Computed values

## gas-phase dissociative ionization e⁻ + Co(acac)2 → Co(acac) + acac⁺ (rearranged) + 2 e⁻, acac: acetylacetonato
B2GP-PLYP-D3(BJ)//ωB97X-D3(BJ) results
remark: not checked against measurements; spin-contaminated; an electronic state is unsure
thermochemical threshold Eth(0 K): 13.46 eV

## the gas-phase dissociative ionization e⁻ + SeO2Br → SeO2 + Br⁺ + 2 e⁻
ωB97M-V//ωB97X-D3(BJ) results
remark: not checked against measurements
thermochemical threshold Eth(0 K): 11.79 eV

## the gas-phase dissociative ionization e⁻ + AlH(OMe) → AlH + OCH3⁺ (rearranged) + 2 e⁻
CCSD(T)//ωB97X-D3(BJ) results
remark: not checked against measurements
thermochemical threshold Eth(0 K): 10.59 eV

## the gas-phase dissociative electron attachment e⁻ + Si(OH)(OEt) → Si(OH) + OEt⁻
CCSD(T)//ωB97X-D3(BJ) results
remark: not checked against measurements
thermochemical threshold Eth(0 K): 3.20 eV

## gas-phase dissociative ionization e⁻ + SnH2(PMe3) → SnH(PMe3) + H⁺ + 2 e⁻
B2GP-PLYP-D3(BJ)//ωB97X-D3(BJ) results
remark: not checked against measurements
thermochemical threshold Eth(0 K): 16.18 eV

## gas-phase dissociative ionization e⁻ + MeNHNH2 → CH3NHNH⁺ + H + 2 e⁻, parent molecule: methylhydrazine
PBE0-D3(BJ)//ωB97X-D3(BJ) results
thermochemical threshold Eth(0 K): 10.35 eV

## the gas-phase ion-pair formation e⁻ + InBr3(thf) → InBr3⁻ + THF⁺ + e⁻, thf: tetrahydrofuran
ωB97M-V//ωB97X-D3(BJ) results
remark: not checked against measurements
thermochemical threshold Eth(0 K): 7.91 eV

## the gas-phase ion-pair formation e⁻ + SiF2(OiPr) → SiF(OiPr)⁺ + F⁻ + e⁻
CCSD(T)//ωB97X-D3(BJ) results
remark: not checked against measurements
thermochemical threshold Eth(0 K): 10.42 eV